Simulation summary

Within r2SCAN+D3(BJ)-ATM, cubic double perovskite Sr2AlNbO6 (+0.8% uniaxial strain along [110]) (remark: without LO-TO splitting) is found to have a highest zone-center phonon of 851 cm⁻¹.
Within r²SCAN, ordered Mg0.4Hg0.2Zn0.4Te [R3m, rhombohedral] (+2.25% shear strain between [0001] and [11-20]) (remark: without LO-TO splitting) is found to have a highest zone-center phonon of 283 cm⁻¹.
Within PET-OMat-S (machine-learned potential), ordered Zr0.5Ti0.25Hf0.25N [P3m1, trigonal] (remark: without LO-TO splitting) is found to have a highest zone-center phonon of 642 cm⁻¹.
Within HSE06, ordered Ge0.125Si0.875 [Cm, monoclinic] (-0.8% biaxial strain in the (001) plane) (remark: without LO-TO splitting) is found to have a highest zone-center phonon of 526 cm⁻¹.
Within PET-OMAD-S (machine-learned potential), MoSi2-type FeAl2 [I4/mmm] (remark: without LO-TO splitting) is found to have a highest zone-center phonon of 449 cm⁻¹.
Within PBEsol, Sr2Ru2NiIrAs4 [C222, orthorhombic] (-3.6% biaxial strain in the (010) plane) (remark: without LO-TO splitting) is found to have a highest zone-center phonon of 303 cm⁻¹.
TiAgB [Cmcm, orthorhombic] (-2.4% biaxial strain in the (100) plane) was studied in MACE-MPA-0 (machine-learned potential) (remark: without LO-TO splitting), where its highest zone-center phonon equals 811 cm⁻¹.
Within PET-OMat-S+D3(BJ) (machine-learned potential), chalcopyrite MgGeAs2 (at 1.5 GPa) (remark: without LO-TO splitting) is found to have a highest zone-center phonon of 308 cm⁻¹.
K3Zn2F7 [I4/mmm, tetragonal] (+0.8% biaxial strain in the (100) plane) was studied in PBEsol (remark: without LO-TO splitting), where its highest zone-center phonon equals 421 cm⁻¹.
TaMnIrAl [F-43m, cubic] was studied in BLYP (remark: without LO-TO splitting), where its highest zone-center phonon equals 291 cm⁻¹.
Within SevenNet-0 (machine-learned potential), Ba2CuAuO4 [P4/mmm] (-1% biaxial strain in the (100) plane) (remark: without LO-TO splitting) is found to have a highest zone-center phonon of 544 cm⁻¹.
Within MEAM (force field), PtNi [R-3m, rhombohedral] (+1% biaxial strain in the (11-20) plane) (remark: without LO-TO splitting) is found to have a highest zone-center phonon of 220 cm⁻¹.
Within PET-MAD-S 1.6 (machine-learned potential), Ni3Sn [I4/mmm, tetragonal] (-3% biaxial strain in the (110) plane) (remark: without LO-TO splitting) is found to have a highest zone-center phonon of 275 cm⁻¹.
Within PBEsol, BiTlF6 [R-3] (+2.4% biaxial strain in the (10-10) plane, other dimensions held) (remark: without LO-TO splitting) is found to have a highest zone-center phonon of 502 cm⁻¹.
Nb2Mo [Cmcm, orthorhombic] was studied in MACE-MPA-0 (machine-learned potential) (remark: without LO-TO splitting), where its highest zone-center phonon equals 241 cm⁻¹.
Mg4SnSe2Te3 [R3m] (+2% biaxial strain in the (0001) plane) was studied in r²SCAN (remark: without LO-TO splitting), where its highest zone-center phonon equals 280 cm⁻¹.
Au2ZnSiTe4 [I-4] was studied in r²SCAN (remark: without LO-TO splitting), where its highest zone-center phonon equals 325 cm⁻¹.
Within PET-OMat-S (machine-learned potential), ordered Cd0.8Hg0.2Te [R3m, rhombohedral] (at 8 GPa) (remark: without LO-TO splitting) is found to have a highest zone-center phonon of 184 cm⁻¹.
Within PET-OMat-S (machine-learned potential), HfPtNiCu [F-43m, cubic] (remark: without LO-TO splitting) is found to have a highest zone-center phonon of 172 cm⁻¹.
LiAlI4 [I-4, tetragonal] was studied in Hartree-Fock+SOC (remark: without LO-TO splitting), where its highest zone-center phonon equals 338 cm⁻¹.
BaHfSe3 [R-3c, rhombohedral] was studied in PBEsol (remark: without LO-TO splitting), where its highest zone-center phonon equals 261 cm⁻¹.
Within HSE06, SrYCd4 [I-4m2, tetragonal] (on the lattice of SrYGa4) (remark: without LO-TO splitting) is found to have a highest zone-center phonon of 270 cm⁻¹.
Within optB86b-vdW, Mg2NbPd3 [P4/mmm, tetragonal] (remark: without LO-TO splitting) is found to have a highest zone-center phonon of 291 cm⁻¹.
Within PBEsol, YAl2CNO [R-3m, rhombohedral] (on the lattice of ScAl2CNO) (remark: without LO-TO splitting) is found to have a highest zone-center phonon of 821 cm⁻¹.